Task: estimate the rVV10 result for Ca2PbBr6 [C2/m].
Answer: bulk modulus 18 GPa

Q: What does SevenNet-l3i5 (machine-learned potential) give for Cs2TeO2F4 [C2/m]?
A: The bulk modulus is 13 GPa.